Q: What does PBEsol give for intermetallic NbCo2Pt (#123)?
A: The incompressibility is 267 GPa.

Task: estimate the r²SCAN+rVV10 result for ordered W0.25Mo0.75S2 (#44).
Answer: directional harmonic mean hole mass ⟨1/mh*⟩⁻¹ 0.673 m0